Simulation summary

MgAgAs-type HfNiSn by DFT (r2SCAN) → mean Bader atomic volume of hafnium 15.0 Å3, mean Bader atomic volume of nickel 17.2 Å3, mean Bader atomic volume of tin 23.9 Å3
Ag4 Te1 (I4/m, no. 87) by DFT (r2SCAN) → ħω_p 3.40 eV, root-mean-square Fermi velocity 8.08 ×10⁵ m/s, product of electrical resistivity ρ and carrier mean free path λ 35.4 ×10⁻¹⁶ Ω m², minimum plasma energy ħω_p 2.88 eV, maximum plasma frequency 3.64 eV, ρλ along the most favorable axis 31.1 ×10⁻¹⁶ Ω m²